Simulation summary

Compound; Symmetry; Case; Functional; Remark; Result
ZrTiZn4; F-43m; Va_Zr (q = 0), supercell of 24 atoms; DFT (r2SCAN); -; "N(E) within ~0.4 eV of E_F 0.498 states/eV per atom; spin polarisation in the vicinity of the Fermi level 0.02 %; maximum atom-resolved spin moment 1.337 μ_B"
RbLaS2; R-3m; Va_La (q = 0), pure-element reservoirs, 28-atom supercell; PET-OMat-S (machine-learned potential); -; formation energy E_f 9.8 eV
GdTe3; Cmcm; 2D sheet, 2 ML; rVV10; -; maximum atom-resolved spin moment 6.980 μ_B
FePt2; I4/mmm; (001) slab, slab thickness = 5.7 Å; DFT (LDA); -; work function Φ 5.4 eV
VWFe2; P4/mmm; -; PBEsol+DMFT; -; "maximum PM-phase persistent d-shell moment 0.224 μ_B; maximum instantaneous local moment of a d shell 1.801 μ_B; quasiparticle mass enhancement 1.348"
Sr2Cu3S2O3; Imm2; -; MACE-MPA-0 (machine-learned potential); -; maximum zone-centre phonon frequency ω_max of the modelled cell 458.8 cm^-1
KMnCl3; P2_1/m; (001) slab, slab thickness = 8.0 Å; HISS; not the ground state; calculated bandgap energy 5.8 eV
Ni3Cu; Imm2; (100) slab, slab thickness = 4.9 Å; DFT (r2SCAN); -; γ_surf 2.3 J m⁻²